tetragonal Fe4ZrB2 [P4_2/mnm, No. 136] by r2SCAN -> reflectivity (450 nm) 51 %, reflectivity (550 nm) 55 %, reflectivity (633 nm) 58 %, reflectivity (650 nm) 58 %
orthorhombic InAu2Ba4 [Cmmm, No. 65] by r2SCAN -> width of the hyperbolic region 0.00 eV, interband ε2 averaged over 800–2500 nm 25